With r2SCAN+rVV10//rev-vdW-DF2, we obtain for the reaction BHOC(CH3)(CHC(CH3)(O))* → BOC(CH3)(CHC(CH3)(O))* + H* on Ru(10-15) (remark: not checked against measurements) a ΔE_rxn (species adsorbed separately) of -0.50 eV. Calculations on the etch step *MoF2 + *F → MoF3(g) (the Mo is an adatom, and takes F from the terrace) on Mo(110) with 3.6 F/nm² on the terrace (1.12 nm² supercell) with rev-vdW-DF2//r2SCAN+rVV10 (remark: not checked against measurements; the open-shell product is less sure) yield an E_rxn to the isolated products of 4.84 eV. Calculations on the reaction CH2C(O)CHCCHC* → CCHCCHCO* + CH2* on Rh(111) with rev-vdW-DF2 (remark: not checked against measurements) yield a ΔE_rxn (species adsorbed separately) of 0.20 eV. Calculations on the reaction W(CH3NCH2)(N(CH3)2)* → W(N(CH3)2)* + CH3NCH2* on Si-terminated tetragonal WSi2(112) with optB88-vdW//rev-vdW-DF2 (remark: this method puts whole depositions too far uphill; the surface itself rearranges) yield a ΔE_rxn (species adsorbed separately) of 0.45 eV.